First-principles data

According to r2SCAN50, BeMg$_{3}$S$_{4}$ [I-42m, #121] has a calculated band gap of 6.96 eV.

According to PBEsol+DMFT, CaNiSb$_{2}$(1 0 0) surface [P4/nmm, #129] (slab thickness = 6.5 Å) has a calculated band gap of 0.00 eV.

According to MS1, ZrNiSi [Imm2, #44] has a calculated band gap of 0.00 eV.

At the HISS level, SrRhCoSi$_{2}$ [I-4m2, #119] shows a calculated band gap of 0.00 eV.

According to hybrid DFT (HSE06), MgLaPd2Ge2 [P-3m1] has a calculated band gap of 0.00 eV.

At the optB88-vdW level, ordered CdS$_{0.6}$Se$_{0.4}$ [Cm, #8] shows a calculated band gap of 0.85 eV.

According to HISS, pyrite-type PdN$_{2}$ has a calculated band gap of 0.26 eV.

According to r2SCAN+D4, the (100) surface of SrSiAs2O8 [C2/m] (3.9 Å film) has a calculated band gap of 0.65 eV.

According to hybrid DFT (HSE06), Y$_{3}$Pd$_{2}$Zn(10-10) surface [P-3m1, #164] (slab thickness = 12.8 Å) has a calculated band gap of 0.00 eV.

At the hybrid DFT (HSE06) level, CoNi$_{3}$ [Imm2, #44] shows a calculated band gap of 0.00 eV.

According to r2SCAN+rVV10, Ni$_{6}$AuZn$_{5}$ [P2/m, #10] has a calculated band gap of 0.00 eV.

According to hybrid DFT (HSE06), CsY$_{2}$TlSe$_{4}$ [P-6m2, #187] has a calculated band gap of 2.34 eV.

According to DD-r2SCANH, tetragonal perovskite SrHfO$_{3}$ has a calculated band gap of 6.56 eV. When SrHfO3 (cubic perovskite, Pm-3m) is measured, the band gap is 6.1 eV.

At the hybrid DFT (HSE06) level, LaZn$_{3}$Si(1 0 0) surface [I4mm, #107] (slab thickness = 6.2 Å) shows a calculated band gap of 0.00 eV.

At the SOGGA level, Lu$_{6}$PS$_{4}$ [Cmcm, #63] shows a calculated band gap of 0.00 eV.

At the hybrid DFT (HSE06) level, ordered PbSe$_{0.25}$S$_{0.75}$ [Cmmm, #65] shows a calculated band gap of 0.84 eV.

At the BLYP level, MoCo$_{2}$Pt(1 0 0) surface [I-4m2, #119] (slab thickness = 5.5 Å) shows a calculated band gap of 0.00 eV.

At the hybrid DFT (HSE06) level, ordered In$_{0.75}$Al$_{0.25}$As(11-20) surface [P3m1, #156] (slab thickness = 10.5 Å) shows a calculated band gap of 1.65 eV.

According to hybrid DFT (HSE06), Cs$_{2}$SrMnBr$_{6}$(10-10) surface [P-3m1, #164] (slab thickness = 20.0 Å) has a calculated band gap of 4.57 eV.

At the WC level, LaScPd$_{2}$(1 1 0) surface [P4/mmm, #123] (slab thickness = 11.9 Å) shows a calculated band gap of 0.00 eV.

According to rev-vdW-DF2, TaVN [Cm] has a calculated band gap of 0.00 eV.

According to TASK, InAlS$_{3}$ [Cmc2$_{1}$, #36] has a calculated band gap of 3.22 eV.

At the hybrid DFT (HSE06) level, Fr2Se3 [Cmc21] shows a calculated band gap of 1.74 eV.

According to hybrid DFT (HSE06), the (110) surface of LaYAuZn [P4mm] (5.1 Å film) has a calculated band gap of 0.00 eV.

At the r2SCAN+rVV10 level, CdSnAsP [I2$_{1}$2$_{1}$2$_{1}$, #24] shows a calculated band gap of 0.00 eV.

According to PBEsol+D3(BJ), an ultrathin sheet of AlPSiS [P3m1, #156] (2L) has a calculated band gap of 0.95 eV.

According to PBEsol+DMFT, RbVBr$_{3}$(10-10) surface [P6$_{3}$/mmc, #194] (slab thickness = 6.3 Å) has a calculated band gap of 2.25 eV.

According to DFT (PBEsol), Mg$_{2}$CdZnSe$_{4}$(0 1 0) surface [Cm, #8] (slab thickness = 10.4 Å) has a calculated band gap of 2.09 eV.

According to hybrid DFT (HSE06), BaMgCu$_{2}$(10-10) surface [P6$_{3}$/mmc, #194] (slab thickness = 7.8 Å) has a calculated band gap of 0.00 eV.

According to hybrid DFT (HSE06), the (001) surface of TiV [P4/nmm] (19.3 Å film) has a calculated band gap of 0.00 eV.

According to DFT (PBEsol), the (100) surface of CaNi2Ga2 [I4/mmm] (6.1 Å film) has a calculated band gap of 0.00 eV.

According to hybrid DFT (HSE06), YSc$_{2}$N$_{3}$(1 0 0) surface [Cmcm, #63] (slab thickness = 17.1 Å) has a calculated band gap of 1.74 eV.